formula & space group & system & method & remark & result \\
\hline
TiCa$_2$O$_4$ & Fddd, #70 & neutral Ca vacancy, 28-atom host supercell & r²SCAN+rVV10 & - & calculated widest gap near the Fermi level 4.150 eV; calculated gap between filled and empty levels 0.000 eV \\
Ti2Rh & I4/mmm & Sr substituting for Rh, 1 in 9 & HSE06 & - & substitution energy 7.15 eV \\
CuMn$_4$Ti$_5$ & P4/mmm, #123 & (110) surface plane, 8.4 Å thick film & PET-OMat-S (machine-learned potential) & - & surface energy 2.09 J/m² \\
Zn$_2$PdAg$_3$Ca$_4$ & C2, #5 & - & HSE06 & - & energy of formation -0.39 eV per atom \\
Ga$_2$Co$_2$Y & I4/mmm, #139 & Ta dopant on an Y site, site fraction 1/5 & r2SCAN & - & lattice constant a 3.985 Å; lattice constant c 9.666 Å; mean distance from the doped site to its 16 nearest neighbours 3.086 Å; change in volume per atom -3.307 % \\
AmP & Fm-3m & (001) surface, 16.8 Å film & PBEsol+SOC & - & surface energy 0.98 J/m² \\
Ti$_2$La$_3$N$_6$ & - & thin film exposing the (101) face, ~8 Å thick, indexed on the ordered crystal's axes, outermost Ti replaced by Zr & PBEsol & - & calculated band gap 0.00 eV \\
NbTi$_4$N$_4$ & I4/m, #87 & - & r2SCAN & - & lattice constant a 6.708 Å; lattice constant c 4.263 Å \\
ZnMoO4 & C2/c & - & r2SCAN & - & median energy of the optical transitions 6.245 eV \\
ZrGaAl & Pnma & neutral Zr-on-Ga antisite, 24-atom cell, from the pure elements & LDA & doubtful: it includes the strain energy of another functional's geometry & defect formation energy 2.74 eV \\
TeO3 & R-3c & Pd substituting for Te, 1 in 8 & r²SCAN+SOC & - & net spin moment of the cell 1.984 μB; largest spin moment on one atom 0.351 μB; largest orbital moment on one atom, in size 0.101 μB \\
Nb$_3$Zr$_2$Hf$_2$N$_7$ & C2/m, #12 & (100) surface plane, 9.9 Å thick film & PET-OMat-S (machine-learned potential) & - & surface energy 1.68 J/m² \\
ordered W$_{0.5}$Mo$_{0.5}$S$_{1.5}$Se$_{0.5}$ & - & 2D slab & WC & doubtful & electron affinity 4.12 eV \\
Ga$_2$In$_3$Y$_3$N$_8$ & Pm, #6 & neutral Ga vacancy (site 1 of 2), 32-atom host supercell & r2SCAN & - & mean outward shift of the defect site's first shell of neighbours 0.300 Å; largest shift of a host atom 0.382 Å \\
AgPd$_5$ & P4/mmm, #123 & (101) surface plane, 10.7 Å thick film & r2SCAN & - & surface energy 1.60 J/m² \\
Ti$_3$Zr$_3$Ge$_2$P & P$\bar{6}$2m, #189 & Mo dopant on a Ti site, site fraction 1/9 & HSE06 & doubtful: it includes the strain energy of another functional's geometry & substitution energy 1.04 eV \\
MnCrV$_2$ & P4/mmm, #123 & Mo dopant on a Cr site, site fraction 1/8 & r²SCAN+SOC & - & density of states within about 0.4 eV of the Fermi level 0.611 states/eV per atom \\
Ga$_2$BaSe$_4$ & Cccm, #66 & - & PBEsol & - & elastic Debye temperature 195.4 K \\
ordered GaSc$_{1.5}$Al$_{0.5}$N$_2$P & Cm, #8 & - & r2SCAN & - & density 3.675 g/cm³; mean distance to the nearest neighbour 2.051 Å; lattice constant a 19.01 Å; lattice constant b 3.589 Å; lattice constant c 5.557 Å; β of the conventional cell 91.97 ° \\
Y$_2$Sb & I4/mmm, #139 & (100) surface plane, 4.4 Å thick film & r²SCAN+D3(BJ)-ATM+SOC & doubtful: it includes the strain energy of another functional's geometry & surface energy 1.10 J/m² \\
NiIrBaSi$_2$ & I$\bar{4}$m2, #119 & - & HSE06 & - & density of states within about 0.4 eV of the Fermi level 0.423 states/eV per atom \\
KLaHfZrO6 & Cm & - & HSE06 & - & calculated band gap 5.26 eV \\
SnPb$_4$S$_3$Se$_2$ & Cm, #8 & Cl dopant on a Se site (next to 6 Pb), site fraction 1/6 & HSE06 & - & substitution energy -0.04 eV \\
Mg2MnIBr5 & Cm & - & r²SCAN+rVV10 & doubtful & mean electron mass 2.11 electron masses \\
Pt$_3$Co & Pm$\bar{3}$m, #221 & Ta dopant on a Co site, site fraction 1/8 & r²SCAN+rVV10 & doubtful & net spin moment of the cell 21.3 μB \\
AlInSe$_3$ & - & 2D slab & BLYP & - & calculated widest gap near the Fermi level 1.075 eV; calculated gap between filled and empty levels 1.075 eV \\
AlCuV$_2$ & P4/mmm, #123 & Ag dopant on a Cu site, site fraction 1/8 & LDA & - & density of states within about 0.4 eV of the Fermi level 0.871 states/eV per atom \\
ordered In$_2$S$_{0.5}$SeTe$_{1.5}$ & Cm, #8 & - & LDA & - & density of states within about 0.4 eV of the Fermi level 0.200 states/eV per atom \\
ScOBr & - & sheet & HSE06 & - & calculated widest gap near the Fermi level 4.764 eV; calculated gap between filled and empty levels 4.764 eV \\
IrRu$_2$Sc$_3$ & P$\bar{3}$m1, #164 & (10$\bar{1}$0) surface plane, 11.7 Å thick film & r2SCAN & - & calculated band gap 0.00 eV \\
ZrTiGeSi3 & C2 & - & r2SCAN & - & volume 15.8 Å³ per atom \\
PtFe$_2$ & Fd$\bar{3}$m, #227 & Ir dopant on a Pt site, site fraction 1/8 & r2SCAN & - & substitution energy 0.54 eV \\